Computed values

## Ti$_6$LiZn$_2$Sn$_3$ (space group C2/m)
PET-OMat-S (machine-learned potential) results
compression modulus: 100 GPa